Simulation summary

r²SCAN+rVV10 predicts that the reaction N-H* + MoO2(acac)2 → N-MoO2(acac)* + Hacac (MoO2(acac)2 = bis(acetylacetonato)dioxomolybdenum) at a full inhibitor layer of acetic acid (bound by AcOH + NH2* → C2H3O2* + NH3; 4.3 per nm²), less one molecule per cell, on amorphous Si3N4 with 4.3 NH2 and 4.3 NH per nm² (1.16 nm² cell) (remark: one patch of a glass that a learned potential made; the slab has a lower form) has a length of the reacting H–O bond in the transition-state structure of 1.21 angstrom, a length of the reacting Mo–N bond in the transition-state structure of 2.06 angstrom, a length of the reacting N–H bond in the transition-state structure of 1.32 angstrom, a shorter reacting Mo-O distance at the transition state of 2.25 angstrom and a reacting Mo-O distance at the transition state (longer of two) of 3.30 angstrom.
r²SCAN+rVV10 predicts that the reaction Ru(tmm)(CO)3 → C7H5O3Ru* + H* (by C-H scission, and then H2O leaves to the gas; Ru(tmm)(CO)3 = tricarbonyl(trimethylenemethane)ruthenium) at a full inhibitor layer of acetylacetone (enol) (bound by Hacac + OH* → C5H7O2* + H2O; 2.8 per nm²), less one molecule per cell, on wz-CoO(0001) with 5.7 bridging OH nm⁻², as a model of the native oxide on cobalt (1.40 nm² cell) (remark: an unconfirmed saddle; other bonds change too) has a length of the reacting H–O bond in the transition-state structure of 1.23 angstrom, a length of the reacting C–Co bond in the transition-state structure of 2.12 angstrom, a length of the reacting C–H bond in the transition-state structure of 1.43 angstrom and a length of the reacting O–Co bond in the transition-state structure of 2.90 angstrom.
r²SCAN+rVV10 predicts that the reaction [C5H6O2]H* + MoO2Cl2 → [C5H6O2]MoOCl2(OH)* at a full inhibitor layer of acetylacetone (enol) (bound by Hacac → C5H7O2* + ½ H2; 2.5 per nm²) on bare Ru(0001) (1.57 nm² cell) has a shorter reacting H-O distance at the transition state of 1.02 angstrom, a reacting H-O distance at the transition state (longer of two) of 1.58 angstrom and a length of the reacting Mo–O bond in the transition-state structure of 3.24 angstrom.
r²SCAN+rVV10 gives the reaction O-H* + Hf(OiPr)4 → O-Hf(OiPr)3* + iPrOH (Hf(OiPr)4 = tetraisopropoxohafnium) at a full inhibitor layer of bis(dimethylamino)dimethylsilane (bound by SiMe2(NMe2)2 + H* → SiC4H12N* + C2H7N; 2.1 per nm²) on amorphous SiO2 surface with an OH density of 4.1 nm⁻² (1.45 nm² cell) (remark: an unconfirmed saddle; one patch of a glass that a learned potential made; the slab has a lower form) a shorter reacting H-O distance at the transition state of 1.18 angstrom, a reacting H-O distance at the transition state (longer of two) of 1.23 angstrom, a shorter reacting Hf-O distance at the transition state of 2.13 angstrom and a reacting Hf-O distance at the transition state (longer of two) of 2.35 angstrom.
r²SCAN+rVV10 gives the reaction O-H* + AlMe2(OiPr) → O-AlMe2* + iPrOH (AlMe2(OiPr) = isopropoxodimethylaluminium) at a full inhibitor layer of acetic acid (bound by AcOH + OH* → C2H3O2* + H2O; 5.4 per nm²), less one molecule per cell, on amorphous Al2O3 surface with an OH density of 7.2 nm⁻² (1.11 nm² cell) (remark: one patch of a glass that a learned potential made; the reference layer relaxed to a lower form; the slab has a lower form) a shorter reacting H-O distance at the transition state of 1.19 angstrom, a reacting H-O distance at the transition state (longer of two) of 1.26 angstrom, a shorter reacting Al-O distance at the transition state of 1.81 angstrom and a reacting Al-O distance at the transition state (longer of two) of 2.04 angstrom.